DFT results

## Mg₂O₆SnTi in Pmm2
r2SCAN results
computed band gap: 2.92 eV